Q: What does HSE06 on r2SCAN+rVV10 geometries give for polar orthorhombic HfO2 (space group 29) with cation-site Ca at 3.12% and compensating O vacancies on 1.56% of the O sublattice ((111) thin film under +3% biaxial strain, one quasirandom Hf31CaO63 supercell) (remark: not checked against measurements)?
A: The calculated E_gap (counting any defect levels) is 5.29 eV.

Task: estimate the HSE06 on r2SCAN+rVV10 geometries result for Gd,Ce-codoped polar orthorhombic (Pca2_1) ZrO2 with Gd on 6.25% and Ce on 3.12% of the cation sites and compensating vacancies on 1.56% of the O sites (0 GPa, one Zr29Gd2CeO63 quasirandom supercell, spatially uniform +P to −P switching, cross-plane oxygen motion through Pbcm) (remark: 4f levels left out).
Answer: calculated E_gap (at the transition state) 3.52 eV

Q: What does r2SCAN+rVV10 give for Ca/Zr co-doped zinc-blende AlN (16.7% Ca and 16.7% Zr, as fractions of cation sites) (stress-free, Al32Ca8Zr8N48 SQS supercell, one configuration) (remark: the same calculation in HSE06 missed its lab check)?
A: The calculated E_gap (counting any defect levels) is 2.07 eV.

Task: estimate the DD-PBE0 on r2SCAN+rVV10 geometries result for SrTiO3 (perovskite) (monoclinic Cc structure, (111) film constrained to the SrRuO3 lattice) (remark: not checked against measurements).
Answer: calculated E_gap 3.45 eV

Q: What does LDA give for AlN (wurtzite), B content 4.17% of cation sites (stress-free, Al46B2N48 SQS supercell, one configuration) (remark: the same calculation in HSE06 missed its lab check)?
A: The calculated E_gap (counting any defect levels) is 4.44 eV.

Task: estimate the HSE06 on r2SCAN+rVV10 geometries result for wurtzite GaN with Ca on 12.5% of the cation sites and Hf on 12.5% of the cation sites (stress-free, one quasi-random Ga36Ca6Hf6N48 cell, lowest unconstrained path found for polarization reversal in 48 formula units).
Answer: calculated E_gap (at the transition state) 2.42 eV

Task: estimate the LDA result for zincblende AlN doped with O on 6.25% of anion sites and compensated by vacancies on 2.08% of cation sites (Al47N45O3 supercell, zero stress) (remark: the same calculation in HSE06 missed its lab check).
Answer: calculated E_gap (counting any defect levels) 2.22 eV

Task: estimate the r2SCAN result for Be-doped tetragonal (P42/nmc) Hf0.5Zr0.5O2 with Be on 9.38% of cation sites and compensating vacancies on 4.69% of O sites (stress-free, Zr15Hf14Be3O61 SQS supercell, one configuration) (remark: not checked against measurements).
Answer: calculated E_gap (counting any defect levels) 4.31 eV

Q: What does HSE06 on r2SCAN+rVV10 geometries give for Al,Sc-codoped polar orthorhombic (Pca2_1) HfO2 with Al on 6.25% and Sc on 6.25% of the cation sites and compensating vacancies on 3.12% of the O sites (0 GPa, one Hf28Al2Sc2O62 quasirandom supercell, spatially uniform +P to −P switching, cross-plane oxygen motion through Pbcm)?
A: The calculated E_gap (at the transition state) is 4.94 eV.

Q: What does PBEsol give for antipolar o-HfO2 (Pbca) with 6.25% Cd cation substitution compensated by 3.12% vacancies on the O sublattice (stress-free, Hf30Cd2O62 SQS supercell, one configuration) (remark: not checked against measurements)?
A: The calculated E_gap (counting any defect levels) is 3.24 eV.

Task: estimate the HSE06 on r2SCAN+rVV10 geometries result for ilmenite NdAlO3 (unstressed R-3 structure) (remark: not checked against measurements; the ilmenite-type cell's phonons weren't tested; 4f levels left out).
Answer: calculated E_gap 5.68 eV

Task: estimate the LDA result for Sc-doped wurtzite GaN (50% of cations replaced), dopants in full columns along [0001] (Ga24Sc24N48 supercell, zero stress) (remark: the same calculation in HSE06 missed its lab check).
Answer: calculated E_gap (counting any defect levels) 2.85 eV

Task: estimate the HSE06 on r2SCAN+rVV10 geometries result for polar orthorhombic ZrO2 (space group 29) with cation-site Sc at 6.25% and compensating O vacancies on 1.56% of the O sublattice ((001) film, 0% biaxial strain, Zr30Sc2O63 SQS cell, homogeneous polarization switching via the tetragonal phase).
Answer: calculated E_gap (at the transition state) 5.38 eV

Q: What does r2SCAN+rVV10 give for wz-GaN:Ca,Ti with 12.5% Ca and 12.5% Ti as percentages of all cation sites (stress-free, Ga36Ca6Ti6N48 SQS supercell, one configuration) (remark: the same calculation in HSE06 missed its lab check)?
A: The calculated E_gap (counting any defect levels) is 1.64 eV.

Task: estimate the HSE06 on r2SCAN+rVV10 geometries result for non-polar orthorhombic (Pbcn) HfO2 with N on 9.38% of the anion sites and compensating vacancies on 4.69% of the O sites (stress-free, Hf32O55N6 cell) (remark: not checked against measurements).
Answer: calculated E_gap (counting any defect levels) 3.96 eV

Q: What does HSE06 on r2SCAN+rVV10 geometries give for antipolar o-HfO2 (Pbca) with 6.25% In cation substitution compensated by 1.56% vacancies on the O sublattice (stress-free, Hf30In2O63 SQS supercell, one configuration) (remark: not checked against measurements)?
A: The calculated E_gap (counting any defect levels) is 5.26 eV.